Calculated properties

Ni10SbSn (space group C2/m, monoclinic)
functional: optB86b-vdW
remark: doubtful: it includes the strain energy of another functional's geometry
mixing energy relative to Ni5Sb and Ni5Sn in the Cmmm structure: 0.061 meV per atom